Simulation summary

At the DD-RSH-CAM level, a Re atom occupying a Ti lattice site in Pb2ZrTiO6 [R3m] (remark: this charge state isn't settled) shows a distance from the Re atom to its nearest neighbour, O (charge +3) of 1.79 Å, a displacement of the Re atom from the lattice site (charge +3) of 0.11 Å, a distance from the Re atom to its nearest neighbour, O (charge +2) of 1.76 Å, a displacement of the Re atom from the lattice site (charge +2) of 0.11 Å, a distance from the Re atom to its nearest neighbour, O (charge +1) of 1.88 Å and a displacement of the Re atom from the lattice site (charge +1) of 0.10 Å.